gas-phase reaction Zn(thd)2 → Zn(thd) + thd, thd: 2,2,6,6-tetramethyl-3,5-heptanedionato; PBE0-D3(BJ) (remark: not checked against measurements); bond dissociation enthalpy at 298 K: 415.0 kJ/mol; reaction entropy at 298 K and 1 bar: 237 J/(mol K)
In-Ga-Zn oxide (amorphous, 2:2:1 metal atomic ratio), Ga atom (bonded to 5 O at 1.87 to 2.09 Å), pristine, quenched model 3; r2SCAN (remark: such values missed their lab check; a learned potential made the glass); quadrupole coupling C_Q of ⁷¹Ga: -20.0 MHz; field-gradient asymmetry η: 0.10